Q: What does Boltzmann equation in r²SCAN, with Po's mass set to 127.6 give for SrPo (Fm-3m) (temperature: 300, mass of: Po, mass: 127.6)?
A: The average lattice thermal conductivity at 300 K (BTE, r2SCAN) with the atomic mass of one element changed is 8.26 W/m·K, the r2SCAN Boltzmann-transport lattice thermal conductivity κ_l along the best-conducting direction at 300 K after mass substitution on one element is 8.26 W/m·K, the r2SCAN BTE phonon thermal conductivity κ_ph in the direction of poorest heat conduction at 300 K, with one element assigned a different mass is 8.26 W/m·K, the lattice thermal conductivity anisotropy κ_max/κ_min at 300 K with one element's mass changed (BTE, r2SCAN) is 1.00, the orientationally averaged lattice thermal conductivity κ_l at 300 K with monoisotopic elements and mass substitution on one species (Peierls–Boltzmann equation, r2SCAN) is 8.28 W/m·K and the r²SCAN BTE mode-averaged phonon linewidth normalized by frequency at 300 K with mass substitution on one element is 1.10 %.

Task: estimate the r²SCAN result for orthorhombic CaNi2Sn (Pmma).
Answer: mass density 6.30 g/cc, signed distance to the hull of all other phases (positive above) 44 meV/atom, atomisation energy per atom 3.98 eV/atom and N(E_F) 0.77 per eV per atom

Task: estimate the r²SCAN result for CsCl-type BePd(100) surface.
Answer: specific surface energy 1.9 J m⁻²

Q: What does r²SCAN give for rhombohedral Pd3Rh2 (R-3m)?
A: The V/N is 14 A^3/atom.

Q: What does r²SCAN give for Ce5Hf2O12 (C2/m)?
A: The E_form is -3.8 eV/atom.

Q: What does r²SCAN, on the structure from r²SCANh, of the electrons alone, at long wavelengths give for Hg2Nb2O7 pyrochlore?
A: The n_r2SCAN is 2.617 and the birefringence Δn (r2SCAN) is 0.000.

Q: What does r²SCAN+rVV10 give for tetragonal ordered Mg0.25Cd0.25Zn0.5S(110) surface (I-42m)?
A: The specific surface energy is 0.7 J m⁻².

Q: What does Boltzmann equation in PET-OMat, on a structure that the potential relaxed and DFT didn't give for monoclinic ClSTb (P2_1/c) (temperature: 300)?
A: The average lattice thermal conductivity at 300 K from the Boltzmann transport equation with a machine-learned potential is 2.06 W/m·K, the κ_L along the highest-κ_L direction (BTE, MLIP, 300 K) is 2.73 W/m·K, the smallest principal value of the MLIP-based BTE lattice thermal conductivity tensor at 300 K is 1.49 W/m·K, the κ_L,max/κ_L,min at 300 K (MLIP, BTE) is 1.84, the mean lattice contribution to the thermal conductivity at 300 K with all elements monoisotopic (Boltzmann equation, machine-learnt potential) is 2.08 W/m·K and the mode-averaged relative phonon linewidth ⟨Γ/ω⟩ (MLFF + BTE, 300 K) is 2.80 %.